First-principles data

We ran r2SCAN+rVV10 on AgV$_2$F$_{12}$ (silver vanadium fluoride) (space group P$\bar{1}$, no. 2) and found that its average on-site plus induced spin moment μ$_s$ per Ag is 1 Bohr magnetons.

We ran r2SCAN+U on CoAs$_2$Te$_2$O$_{10}$ (space group P$\bar{1}$, no. 2) and found that its average on-site plus induced spin moment μ$_s$ per Co is 3 Bohr magnetons.

We ran r2SCAN+U on LiVP2O7 (space group P21) and found that its average on-site plus induced spin moment μ$_s$ per V is 2 Bohr magnetons.

When SrCo(SO4)2 (space group R-3) is calculated with r2SCAN+U, the average on-site plus induced spin moment μ$_s$ per Co is 3 Bohr magnetons.

When MoPt9Zn2 (space group P4/mmm) is calculated with r2SCAN meta-GGA, the average on-site plus induced spin moment μ$_s$ per Mo is 0.41 Bohr magnetons.

We ran r2SCAN+rVV10 on Bi$_2$AuF$_{12}$ (bismuth gold fluoride) (space group P$\bar{1}$, no. 2) and found that its average on-site plus induced spin moment μ$_s$ per Au is 1 Bohr magnetons.

We ran r2SCAN meta-GGA on the Ti-Ru-Al compound Ti$_2$RuAl$_3$ (space group P6$_3$/mmc, no. 194) and found that its average on-site plus induced spin moment μ$_s$ per Ti is 0.31 Bohr magnetons.

We ran r2SCAN meta-GGA on La$_3$OsO$_8$ (lanthanum osmium oxide) (space group P$\bar{1}$, no. 2) and found that its average on-site plus induced spin moment μ$_s$ per Os is 1 Bohr magnetons.